Computed values

AgPS₂ (R-3) / DFT (r2SCAN) / elastic constant C11 72.7 GPa / elastic constant C12 33.1 GPa / elastic constant C13 29.9 GPa / elastic constant C33 28.5 GPa / elastic constant C44 14.1 GPa / elastic constant C14 1.8 GPa
PbCdO₃ (Pnma) / DFT (r2SCAN) / electron effective mass 0.13 m_e